Compound  Space group  Case  measured  Functional  Remark  Result
δ-Pd$_2$Al$_3$  -  -  -  PBEsol  -  lowest optical phonon at the zone centre (negative if imaginary) 146.1 cm⁻¹
CsKSeS  P3m1, #156  -  -  RPA@r2SCAN  -  formation energy -1.2 eV per atom
Co$_2$NiZnN  P4/mmm, #123  -  -  LDA  -  magnetic moment 0.3 μB per atom
BCl3  P63/m  at 3 GPa  -  HSE06+D3  without LO-TO splitting  highest zone-center phonon 961 cm⁻¹
Lu2Si2S7  C2/m  -  -  DD-r2SCANH  -  computed band gap 3.1 eV
Cd$_3$ZnSTe$_3$  P3m1, #156  -  -  r²SCAN  -  lowest optical phonon at the zone centre (negative if imaginary) 25.10 cm⁻¹; mean lattice thermal conductivity at 300 K 4.195 W/(m K); lattice thermal conductivity across the c axis at 300 K 4.588 W/(m K); lattice thermal conductivity along the c axis at 300 K 3.410 W/(m K); mean lattice thermal conductivity at 300 K with a single isotope of each element 4.265 W/(m K)
Na2TlTaSe4  I-42m  -  -  LDA  -  hole mass (harmonic mean over directions) 0.594 m_e
SrIn$_2$I$_4$  C2/m, #12  under biaxial strain of -0.8% in the (010) plane  -  LDA  -  computed smallest direct gap 2.336 eV
In$_3$GaBi$_4$  I$\bar{4}$2m, #121  -  -  r2SCAN+D3(BJ)-ATM  -  density of states within about 0.2 eV of the Fermi level 0.049 states/eV per atom
Cs2HgTe2  I4/mmm  -  -  HSE06  -  computed smallest direct gap 2.463 eV; median energy of the optical transitions 5.582 eV
WCoNiSi$_3$  Pmm2, #25  -  -  HSE06  -  density of states within about 0.4 eV of the Fermi level 0.425 states/eV per atom
CaCdGe  P4/nmm, #129  -  -  r²SCAN  -  lowest optical phonon at the zone centre (negative if imaginary) 82.49 cm⁻¹
TeO3  R-3c  +1.6% biaxial strain in the (10-10) plane, other dimensions held  -  r²SCAN  without LO-TO splitting  highest zone-center phonon 825 cm⁻¹
Ca$_4$TeSeF$_4$  Cmmm, #65  -  -  HSE06  -  volume 19 Å³ per atom
SrMgS$_2$O$_8$  R$\bar{3}$, #148  -  -  r²SCAN  -  lattice constant a 4.794 Å; lattice constant c 21.25 Å; density 3.581 g/cm³; mean distance to the nearest neighbour 1.638 Å
Ga2Sb2SeSTe4  P2/m, monoclinic  -  -  rev-vdW-DF2  -  computed band gap 0.0 eV
Cd3N2  C2/m  -  Cd3N2 (anti-Tl2O3 type, Ia-3): formation enthalpy = 162 kJ/mol, or 0.336 eV/atom  optB88-vdW  doubtful: it includes the strain energy of another functional's geometry  formation energy 0.4 eV per atom
K$_2$Cu$_2$SeS  C2/m, #12  -  -  PET-MAD-S 1.6 (machine-learned potential)  -  bulk modulus 40 GPa
Ag2HgGeTe4  I-4  +1.5% biaxial strain in the (001) plane, other dimensions held  -  PBEsol  without LO-TO splitting  highest zone-center phonon 197 cm⁻¹
AgIn$_2$BiS$_2$  I$\bar{4}$m2, #119  -  -  r²SCAN  -  density 5.863 g/cm³; mean distance to the nearest neighbour 2.616 Å; lattice constant a 4.380 Å; lattice constant c 18.03 Å; mean distance from the Bi site to its 4 nearest neighbours 2.844 Å
Sr$_2$ZrTiO$_6$  C2/m, #12  -  -  PBEsol  -  electron effective mass 0.70 electron masses
Hf$_2$GaN  R3m, #160  under 10 GPa  -  HSE06  -  density of states within about 0.2 eV of the Fermi level 0.284 states/eV per atom; mean Fermi velocity 6.080 10⁵ m/s
BaAuNiGa  R3m  -  -  GAM  -  volume 25 Å³ per atom
LiHfNO  P$\bar{6}$m2, #187  -  -  PBEsol  -  elastic constant C13 63.78 GPa; elastic constant C44 102.0 GPa; Poisson's ratio (Hill average) 0.326
Ga5P2As2Sb  R3m  -  -  PBEsol  -  lowest optical phonon at the zone centre (negative if imaginary) 38.32 cm⁻¹; mean lattice thermal conductivity at 300 K 18.84 W/(m K); lattice thermal conductivity across the c axis at 300 K 22.34 W/(m K); mean lattice thermal conductivity at 300 K with a single isotope of each element 19.23 W/(m K)
CaBiAsO$_6$  P312, #149  -  -  HSE06  -  computed band gap 3.3 eV
BaIrRhP$_2$  I$\bar{4}$m2, #119  -  -  HSE06  -  elastic constant C33 134.3 GPa; elastic constant C44 37.99 GPa; Poisson's ratio (Hill average) 0.259; longitudinal speed of sound in a polycrystal 4.742 km/s; transverse speed of sound in a polycrystal 2.706 km/s; elastic Debye temperature 332.2 K
LiIrS$_2$  P$\bar{3}$m1, #164  -  -  rev-vdW-DF2  -  formation energy -0.9 eV per atom
Hf$_3$TiIn  Imm2, #44  -  -  LDA  -  density of states within about 0.4 eV of the Fermi level 1.168 states/eV per atom
beta-copper mercury iodide  I$\bar{4}$2m, #121  +3% [001] uniaxial strain  -  HSE06  -  lowest optical phonon at the zone centre (negative if imaginary) 38.34 cm⁻¹
AsSeBr  P63mc  -  -  rev-vdW-DF2  -  electron effective mass 0.40 electron masses
Cu2HgBrCl2I  P1  +0.8% biaxial strain in the (001) plane  -  PBEsol  -  lowest optical phonon at the zone centre (negative if imaginary) 29.10 cm⁻¹